bare Mo(110), surface Mo atom (bonded to 10 Mo, and to F of the adsorbate; level with the adsorbate-free surface's top heavy atom; one of 5 alike) beside the adsorbed product of the step WF6 → WF5* + F*, coverage 0.89 per nm² / r2SCAN ΔSCF on r2SCAN+rVV10 geometries (remark: its lab check passed, but had no case like this; the product may have lower forms) / binding energy E_b of the molybdenum 3d5/2 level with respect to the Fermi energy after calibration to one experimental line 227.78 eV / Mo 3d5/2 chemical shift referenced to the substrate's own Mo 3d5/2 line -0.12 eV / initial-state term of ΔE_B(Mo 3d5/2) relative to the substrate line 0.08 eV / final-state contribution to the Mo 3d5/2 core-level shift relative to the substrate peak -0.20 eV